Simulation summary

r²SCAN+rVV10 gives Sc2BiSb in P63/mmc a R(450 nm) of 48 %, a R(550 nm) of 48 %, a R(633 nm) of 44 % and a R(650 nm) of 44 %.
r2SCAN gives hexagonal NiSc₂ in P-62m, no. 189 a R(450 nm) of 47 %, a R(550 nm) of 44 %, a R(633 nm) of 46 % and a R(650 nm) of 46 %.
r2SCAN gives HfNb3 in Cmcm a R(450 nm) of 49 %, a R(550 nm) of 51 %, a R(633 nm) of 64 % and a R(650 nm) of 66 %.
r2SCAN predicts that ScMg2Ag3 in P4/mmm has a R(450 nm) of 51 %, a R(550 nm) of 63 %, a R(633 nm) of 66 % and a R(650 nm) of 67 %.
r2SCAN gives tetragonal Zn₂NbTi₅ in I4/mmm, no. 139 a R(450 nm) of 52 %, a R(550 nm) of 54 %, a R(633 nm) of 54 % and a R(650 nm) of 55 %.
r2SCAN gives tetragonal Rh₂ThSi₂ in I4/mmm, no. 139 a R(450 nm) of 45 %, a R(550 nm) of 48 %, a R(633 nm) of 49 % and a R(650 nm) of 49 %.
r2SCAN gives MnFeCoGe in F-43m a R(450 nm) of 57 %, a R(550 nm) of 46 %, a R(633 nm) of 45 % and a R(650 nm) of 45 %.
r2SCAN predicts that monoclinic Ga₃Pd₂Zr₂ in C2/m, no. 12 has a R(450 nm) of 46 %, a R(550 nm) of 51 %, a R(633 nm) of 54 % and a R(650 nm) of 54 %.
r2SCAN gives rhombohedral InAu₄Sc₂Ca in R-3m, no. 166 a R(450 nm) of 51 %, a R(550 nm) of 53 %, a R(633 nm) of 58 % and a R(650 nm) of 58 %.
r2SCAN predicts that tetragonal Al₄PtPd₃Y₂ in P-4m2, no. 115 has a R(450 nm) of 44 %, a R(550 nm) of 58 %, a R(633 nm) of 71 % and a R(650 nm) of 72 %.
r2SCAN predicts that tetragonal Ni₉Hf₂As in P4/mmm, no. 123 has a R(450 nm) of 53 %, a R(550 nm) of 58 %, a R(633 nm) of 61 % and a R(650 nm) of 62 %.
r2SCAN gives rhombohedral Zn₈MgSr₃ in R3m, no. 160 a R(450 nm) of 73 %, a R(550 nm) of 73 %, a R(633 nm) of 75 % and a R(650 nm) of 74 %.
r2SCAN predicts that orthorhombic IrV in Cmmm, no. 65 has a R(450 nm) of 63 %, a R(550 nm) of 62 %, a R(633 nm) of 61 % and a R(650 nm) of 61 %.
r2SCAN predicts that orthorhombic PtSc₂Si in Amm2, no. 38 has a R(450 nm) of 40 %, a R(550 nm) of 55 %, a R(633 nm) of 55 % and a R(650 nm) of 56 %.
r2SCAN gives cubic Rh₄CaSr in F-43m, no. 216 a R(450 nm) of 57 %, a R(550 nm) of 71 %, a R(633 nm) of 70 % and a R(650 nm) of 71 %.
r2SCAN predicts that cubic AgZr₇ in Fm-3m, no. 225 has a R(450 nm) of 53 %, a R(550 nm) of 55 %, a R(633 nm) of 67 % and a R(650 nm) of 69 %.
r2SCAN predicts that orthorhombic PtPd₅Y₂ in Pbam, no. 55 has a R(450 nm) of 59 %, a R(550 nm) of 51 %, a R(633 nm) of 45 % and a R(650 nm) of 44 %.
r2SCAN predicts that Rh8Pt in I4/mmm has a R(450 nm) of 77 %, a R(550 nm) of 82 %, a R(633 nm) of 82 % and a R(650 nm) of 82 %.
r2SCAN gives D023-Ga₃Zr a R(450 nm) of 61 %, a R(550 nm) of 62 %, a R(633 nm) of 59 % and a R(650 nm) of 59 %.
r2SCAN gives rhombohedral AgCuNi₂Sc₄ in R-3m, no. 166 a R(450 nm) of 36 %, a R(550 nm) of 41 %, a R(633 nm) of 37 % and a R(650 nm) of 37 %.
r2SCAN gives hexagonal Sc₂As in P-62m, no. 189 a R(450 nm) of 33 %, a R(550 nm) of 39 %, a R(633 nm) of 50 % and a R(650 nm) of 51 %.
r2SCAN predicts that monoclinic Zn₃Cu₂Sc₂ in C2/m, no. 12 has a R(450 nm) of 51 %, a R(550 nm) of 57 %, a R(633 nm) of 60 % and a R(650 nm) of 61 %.
r2SCAN gives Hf3Zn3C in Fd-3m a R(450 nm) of 48 %, a R(550 nm) of 51 %, a R(633 nm) of 54 % and a R(650 nm) of 55 %.
r2SCAN gives tetragonal MnWTa₄ in P4/mmm, no. 123 a R(450 nm) of 57 %, a R(550 nm) of 58 %, a R(633 nm) of 57 % and a R(650 nm) of 57 %.
r2SCAN gives hexagonal Er₅Si₃ in P6₃/mcm, no. 193 a R(450 nm) of 49 %, a R(550 nm) of 46 %, a R(633 nm) of 50 % and a R(650 nm) of 50 %.
r2SCAN gives hexagonal Ga₄Mg₆Sr in P-6m2, no. 187 a R(450 nm) of 73 %, a R(550 nm) of 69 %, a R(633 nm) of 66 % and a R(650 nm) of 66 %.
r2SCAN gives tetragonal NiNb₄Ge in P4/mcc, no. 124 a R(450 nm) of 53 %, a R(550 nm) of 57 %, a R(633 nm) of 60 % and a R(650 nm) of 60 %.
r2SCAN gives Cu3AsSe2S2 in C2 a R(450 nm) of 36 %, a R(550 nm) of 31 %, a R(633 nm) of 31 % and a R(650 nm) of 31 %.
r2SCAN gives cubic Al₄ZrCa in F-43m, no. 216 a R(450 nm) of 58 %, a R(550 nm) of 57 %, a R(633 nm) of 59 % and a R(650 nm) of 57 %.
r2SCAN gives monoclinic AgSr₂Ge in P2₁/m, no. 11 a R(450 nm) of 42 %, a R(550 nm) of 47 %, a R(633 nm) of 52 % and a R(650 nm) of 53 %.
r2SCAN gives ScPtGaSi in Cmc21 a R(450 nm) of 51 %, a R(550 nm) of 52 %, a R(633 nm) of 53 % and a R(650 nm) of 53 %.
r2SCAN predicts that tetragonal AlIn₂Y in P4/mmm, no. 123 has a R(450 nm) of 69 %, a R(550 nm) of 73 %, a R(633 nm) of 68 % and a R(650 nm) of 68 %.